formula; symmetry; method; result
Fe₄ZrMg; No. 216; DFT (r2SCAN); "mean Bader basin volume V_Bader of Mg 5.7 Å^3; mean Bader basin volume V_Bader of Zr 15.3 Å^3; mean Bader basin volume V_Bader of Fe 16.4 Å^3"
ZnFe₄V; No. 216; DFT (r2SCAN); "mean Bader basin volume V_Bader of V 11.6 Å^3; mean Bader basin volume V_Bader of Fe 12.8 Å^3; mean Bader basin volume V_Bader of Zn 13.5 Å^3"
GaCoFeTi; No. 216; DFT (r2SCAN); "mean Bader basin volume V_Bader of Ti 8.9 Å^3; mean Bader basin volume V_Bader of Fe 13.0 Å^3; mean Bader basin volume V_Bader of Co 13.4 Å^3; mean Bader basin volume V_Bader of Ga 12.4 Å^3"
K2Pm2ZrS6; C2/m; r2SCAN+rVV10; "mean Bader basin volume V_Bader of K 21.7 Å^3; mean Bader basin volume V_Bader of Pm 18.3 Å^3; mean Bader basin volume V_Bader of Zr 12.7 Å^3; mean Bader basin volume V_Bader of S 34.0 Å^3"
Pd₂AgS₃; No. 164; DFT (r2SCAN); "mean Bader basin volume V_Bader of Ag 19.3 Å^3; mean Bader basin volume V_Bader of Pd 15.5 Å^3; mean Bader basin volume V_Bader of S 20.1 Å^3"
Ti12MoSn3; Pmmm; DFT (r2SCAN); "mean Bader basin volume V_Bader of Ti 14.1 Å^3; mean Bader basin volume V_Bader of Mo 28.0 Å^3; mean Bader basin volume V_Bader of Sn 28.9 Å^3"
In₂PdSc₆; No. 189; DFT (r2SCAN); "mean Bader basin volume V_Bader of Sc 14.7 Å^3; mean Bader basin volume V_Bader of Pd 37.2 Å^3; mean Bader basin volume V_Bader of In 39.9 Å^3"
ZnPd₂Ti₃; No. 47; DFT (r2SCAN); "mean Bader basin volume V_Bader of Ti 11.3 Å^3; mean Bader basin volume V_Bader of Pd 20.6 Å^3; mean Bader basin volume V_Bader of Zn 17.3 Å^3"
CuNi₂MnN; No. 123; DFT (r2SCAN); "mean Bader basin volume V_Bader of Mn 10.1 Å^3; mean Bader basin volume V_Bader of Ni 11.0 Å^3; mean Bader basin volume V_Bader of Cu 13.5 Å^3; mean Bader basin volume V_Bader of N 8.0 Å^3"
ScOBr; No. 59; r2SCAN+rVV10; "mean Bader basin volume V_Bader of Sc 9.2 Å^3; mean Bader basin volume V_Bader of O 14.3 Å^3; mean Bader basin volume V_Bader of Br 37.0 Å^3"
ZnFe₄Hf; No. 216; DFT (r2SCAN); "mean Bader basin volume V_Bader of Hf 13.8 Å^3; mean Bader basin volume V_Bader of Fe 13.4 Å^3; mean Bader basin volume V_Bader of Zn 14.1 Å^3"
Ru₂Ta₆Ti; No. 12; DFT (r2SCAN); "mean Bader basin volume V_Bader of Ti 10.3 Å^3; mean Bader basin volume V_Bader of Ta 16.6 Å^3; mean Bader basin volume V_Bader of Ru 20.2 Å^3"
CoMn₂V₈; No. 12; DFT (r2SCAN); "mean Bader basin volume V_Bader of V 11.4 Å^3; mean Bader basin volume V_Bader of Mn 14.4 Å^3; mean Bader basin volume V_Bader of Co 15.2 Å^3"
Re₂Ba₃LiO₉; No. 164; DFT (r2SCAN); "mean Bader basin volume V_Bader of Li 3.2 Å^3; mean Bader basin volume V_Bader of Ba 21.1 Å^3; mean Bader basin volume V_Bader of Re 9.7 Å^3; mean Bader basin volume V_Bader of O 12.6 Å^3"
YRb₂IO₆; No. 166; DFT (r2SCAN); "mean Bader basin volume V_Bader of Rb 23.9 Å^3; mean Bader basin volume V_Bader of Y 12.9 Å^3; mean Bader basin volume V_Bader of I 8.4 Å^3; mean Bader basin volume V_Bader of O 15.4 Å^3"
Ga₃Ta₂Sc₄N₃; No. 15; DFT (r2SCAN); "mean Bader basin volume V_Bader of Sc 10.3 Å^3; mean Bader basin volume V_Bader of Ta 15.3 Å^3; mean Bader basin volume V_Bader of Ga 23.4 Å^3; mean Bader basin volume V_Bader of N 12.4 Å^3"
Na₂Cs₂P₂Se₆; No. 12; r2SCAN+rVV10; "mean Bader basin volume V_Bader of Cs 38.6 Å^3; mean Bader basin volume V_Bader of Na 10.9 Å^3; mean Bader basin volume V_Bader of P 15.0 Å^3; mean Bader basin volume V_Bader of Se 40.2 Å^3"
ZnTe; No. 166; r2SCAN+rVV10; "mean Bader basin volume V_Bader of Zn 16.0 Å^3; mean Bader basin volume V_Bader of Te 39.9 Å^3"
Sn₂Al₂Au₇; No. 2; DFT (r2SCAN); "mean Bader basin volume V_Bader of Au 22.8 Å^3; mean Bader basin volume V_Bader of Al 6.8 Å^3; mean Bader basin volume V_Bader of Sn 20.6 Å^3"
GaPt₆Si; No. 121; DFT (r2SCAN); "mean Bader basin volume V_Bader of Pt 16.8 Å^3; mean Bader basin volume V_Bader of Ga 9.9 Å^3; mean Bader basin volume V_Bader of Si 8.1 Å^3"
InY₃; No. 71; DFT (r2SCAN); "mean Bader basin volume V_Bader of Y 23.7 Å^3; mean Bader basin volume V_Bader of In 42.7 Å^3"
KBiZnSe3; P21/m; r2SCAN+rVV10; "mean Bader basin volume V_Bader of K 21.5 Å^3; mean Bader basin volume V_Bader of Bi 23.6 Å^3; mean Bader basin volume V_Bader of Zn 14.2 Å^3; mean Bader basin volume V_Bader of Se 36.4 Å^3"
GaCuFrF₆; No. 74; DFT (r2SCAN); "mean Bader basin volume V_Bader of Fr 39.8 Å^3; mean Bader basin volume V_Bader of Cu 8.7 Å^3; mean Bader basin volume V_Bader of Ga 6.4 Å^3; mean Bader basin volume V_Bader of F 13.9 Å^3"
ThCsSe₂F; No. 11; r2SCAN+rVV10; "mean Bader basin volume V_Bader of Cs 38.7 Å^3; mean Bader basin volume V_Bader of Th 21.8 Å^3; mean Bader basin volume V_Bader of Se 42.6 Å^3; mean Bader basin volume V_Bader of F 17.9 Å^3"